Computed values

| Formula | Case | Theory | Remark | Ionization energy of occupied level 16, counted from the highest, degenerate levels grouped [eV] | Ionization energy of occupied level 17, counted from the highest, degenerate levels grouped [eV] | Ionization energy of occupied level 18, counted from the highest, degenerate levels grouped [eV] | Ionization energy of occupied level 19, counted from the highest, degenerate levels grouped [eV] | Ionization energy of occupied level 20, counted from the highest, degenerate levels grouped [eV] | Ionization energy of occupied level 21, counted from the highest, degenerate levels grouped [eV] |
|---|---|---|---|---|---|---|---|---|---|
| gaseous AsCl2(OtBu) | name: (tert-butoxy)dichloroarsine | G0W0@ωB97X-D3(BJ)//ωB97X-D3(BJ) | not checked against measurements | 20.4 | 22.7 | 24.9 | 25.2 | 25.9 | 31.4 |